In2GaAlAsP3 in Pmm2; PBE+D3; energy of mixing from In2GaAlAs4 and In2GaAlP4 in the Pmm2 structure 9.107 meV/atom